Crystal	Space group	Theory	Calculated band gap with spin-orbit coupling [eV]
Rh7Y4Sb6	Im-3m, no. 229	DFT (r2SCAN)	0.00
GaPt6Ba2P	R-3m, no. 166	DFT (r2SCAN)	0.00
Pd4Ti2HfAs4	Pm, no. 6	DFT (r2SCAN)	0.00
PdGeTe4	P2/m, no. 10	hybrid DFT (HSE06)	0.00
SnSrGe	P3m1, no. 156	hybrid DFT (HSE06)	0.00
PtNiSr2O6	P2_1/c, no. 14	r2SCAN+U	0.00
ZnPt5Ni2Y2	P4/mbm, no. 127	DFT (r2SCAN)	0.00
TcHg2AgF6	P2/m, no. 10	DFT (r2SCAN)	0.00
Cu2IrCa3	Pnma, no. 62	DFT (r2SCAN)	0.00
Sn2Pd3Mg2	R3m, no. 160	DFT (r2SCAN)	0.00
UIn3Sc3Te8	R-3m, no. 166	r2SCAN+rVV10	0.00
EuAu2(SO4)4	C2/m	DFT (r2SCAN)	0.00
Ba2NiAu6Ge	R-3m	DFT (r2SCAN)	0.00
IrMg2Si2	P4/mbm, no. 127	DFT (r2SCAN)	0.00
Au3MnLa2Ge4	P-4m2, no. 115	DFT (r2SCAN)	0.00
Y5Ni2Pt	I4/mcm	DFT (r2SCAN)	0.00